Simulation summary

## bare CoSi2(111) slab whose topmost trilayer is Si–Co–Si, surface Si atom (bonded to 3 Co and 3 Si, and to N of the adsorbate; level with the adsorbate-free surface's top heavy atom) beside intact adsorbed HNMe2, coverage 0.91 × 10¹⁴ cm⁻²
r2SCAN ΔSCF on r2SCAN+rVV10 geometries results
remark: its lab check passed, but had no case like this
E_B(Si 2p3/2) (E_F = 0, calibrated to one experimental line): 99.44 eV
Si 2p3/2 CLS relative to the substrate component: 0.05 eV
initial-state term of ΔE_B(Si 2p3/2) relative to the substrate line: 0.10 eV
final-state contribution to the Si 2p3/2 core-level shift relative to the substrate peak: -0.05 eV

## amorphous Si3N4 (NH2: 4.3 nm⁻², NH: 4.3 nm⁻²), surface Si atom (bonded to 4 N; 3.5 Å below the adsorbate-free surface's top heavy atom) beside reacted InMe3 (split into C2H6In (on N) and CH3 (on Si)), coverage 0.86 × 10¹⁴ cm⁻²
HSE06 ΔSCF on r2SCAN+rVV10 geometries results
remark: its lab check passed, but had no case like this; one small patch, and a learned potential made the glass; the surface is metastable, as it has a lower form; other products may be lower
Si 2p3/2 binding energy (referenced to the vacuum level of the adsorbate-free surface, calibrated to one measured line): 105.26 eV
Si 2p3/2 CLS relative to the substrate component: -0.01 eV

## α-cristobalite SiO2(101) with 2.4 OSiMe3 and 2.4 OH per nm², surface Si atom (bonded to O and 2 C, and to O of the adsorbate; 1.4 Å below the adsorbate-free surface's top heavy atom) beside reacted CF3COOH (turned into C3H4F3O2 (with CH3 from the slab, on Si)), coverage 0.61 per nm²
PBEsol ΔSCF on r2SCAN+rVV10 geometries results
remark: its lab check passed, but had no case like this; one of several forms of this termination; other products may be lower
Si 2p3/2 binding energy (referenced to the vacuum level of the adsorbate-free surface, calibrated to one measured line): 106.35 eV
Si 2p3/2 CLS relative to the substrate component: -1.24 eV

## (2×1)-reconstructed Si(100) surface with each dimer atom capped by one H, surface Si atom (bonded to H and 2 Si, and to Cl of the adsorbate; level with the adsorbate-free surface's top heavy atom) beside reacted SOCl2 (split into ClOS (on Si) and Cl (on Si)), coverage 0.85 × 10¹⁴ cm⁻²
r2SCAN ΔSCF on r2SCAN+rVV10 geometries results
remark: its lab check passed, but had no case like this; other products may be lower
Si 2p3/2 binding energy (referenced to the vacuum level of the adsorbate-free surface, calibrated to one measured line): 105.02 eV
Si 2p3/2 CLS relative to the substrate component: 1.17 eV
initial-state term of ΔE_B(Si 2p3/2) relative to the substrate line: 0.73 eV
final-state contribution to the Si 2p3/2 core-level shift relative to the substrate peak: 0.44 eV